First-principles data

Compound; System; Method; Remark; Net s spin on the atom (in its PAW sphere) [electrons]; Net p spin on the atom (in its PAW sphere) [electrons]; Net d spin on the atom (in its PAW sphere) [electrons]
amorphous In-Ga-Zn-O (In:Ga:Zn = 1:3:2); "In atom (neighbours O at 2.11, 2.18, 2.18, 2.22, 2.23 and 2.26 Å; nearest metal Ga at 3.06 Å; 4.13 Å from the defect) at interstitial H (charge 0; as H on metal; nearest metals Zn at 1.7 Å, Zn at 1.9 Å, Zn at 2.7 Å, In at 2.8 Å and Zn at 2.8 Å)"; HSE06 on r2SCAN geometries; "a learned potential made the glass; this form is never the stable one in HSE06"; -0.001; 0.000; 0.001
amorphous In-Ga-Zn-O (In:Ga:Zn = 2:1:3); "Zn atom (neighbours O at 1.91, 1.97 and 2.00 Å; nearest metal Zn at 2.86 Å; 2.16 Å from the defect) at an O vacancy (charge +1; the missing O was bonded to 1 In, 1 Ga and 2 Zn; nearest metals Ga at 1.8 Å, Zn at 2.2 Å, Zn at 2.3 Å, In at 2.5 Å and Zn at 3.5 Å)"; LAK on r2SCAN geometries; "a learned potential made the glass; this form is never the stable one in HSE06"; 0.004; 0.010; 0.009